Simulation summary

PBEsol on HSE06 geometries run on monoclinic zirconium(IV) oxide [P21/c], Ta_Zr–Y_Zr, charge state -1, total spin 1/2, approximate point group C1 finished: net spin on all the O atoms = 0.28 electrons, net spin on all the Ta atoms = 0.47 electrons, net spin on all the Y atoms = 0.00 electrons, net spin on all the Zr atoms = 0.25 electrons
HSE06 hybrid DFT run on wurtzite zinc monoxide [P63mc], Ru_Zn, net charge 0, S = 2 spin state, roughly Cs-symmetric finished: net spin on all the O atoms = 0.66 electrons, net spin on all the Ru atoms = 3.27 electrons, net spin on all the Zn atoms = 0.08 electrons